Computed values

[rev-vdW-DF2] decomposition step of surface-bound cyclic CCCHCHCHCH to cyclic CCCCHCHCH plus adsorbed H on Rh(100): carbon-hydrogen distance in the activated complex (bond being broken) = 1.83 angstrom, abs(ν_imag) at the TS, rigid slab = 282 cm^-1, net atomic Bader charges summed over the adsorbate in the transition state = -0.46 e, ΔZPE‡ (forward) = -0.23 eV